Computed values

[HSE06 on r²SCAN geometries] a-InGaZnO4 (cooling rate 3 K/ps), Ga atom (neighbours O at 1.82, 1.86, 1.87 and 1.90 Å; nearest metal Zn at 2.98 Å; 4.54 Å from the defect) at an O vacancy (charge +1; the missing O was bonded to 1 Ga and 2 Zn; nearest metals Ga at 1.8 Å, Zn at 2.1 Å, Zn at 2.1 Å, Zn at 3.2 Å and Zn at 3.5 Å) (remark: not checked against measurements; a learned potential made the glass; this method's Ga and In couplings were 30 to 70% too small in two measured radicals; the isotropic part lacks core polarization; this form is never the stable one in HSE06): isotropic ⁶⁹Ga hyperfine coupling = 75.2 MHz, principal ⁶⁹Ga hyperfine value (smallest in size) = 72.3 MHz, principal ⁶⁹Ga hyperfine value (middle in size) = 72.7 MHz, principal ⁶⁹Ga hyperfine value (largest in size) = 80.6 MHz
[r²SCAN+rVV10] free-standing Hf0.5Zr0.5O2 slab (parent phase: monoclinic P21/c, orientation: (-101), cation layers: 8), alternating Hf and Zr planes, 3 O adsorbed as peroxide on each surface per 35 Å² cell (remark: not checked against measurements): surface stress along the cell's 5.21 Å edge (positive if tensile) = -0.91 N/m, surface stress perpendicular to the cell's 5.21 Å edge (positive if tensile) = 1.40 N/m, magnitude of the shear surface stress along the cell's 5.21 Å edge = 0.00 N/m